- Rh(cyclo[CCHCHCHCH])(cod) adsorbed on Rh(211), cod: 1,5-cyclooctadiene: rev-vdW-DF2 minimum Rh(ads)-Rh(surf) bond distance 2.66 angstrom, shortest C–Rh bond length between adsorbate and surface 2.08 angstrom, shortest H–Rh bond length between adsorbate and surface 2.01 angstrom, longest rhodium-carbon bond length in the adsorbate 2.26 angstrom, d_max(C-C) within the adsorbate 1.55 angstrom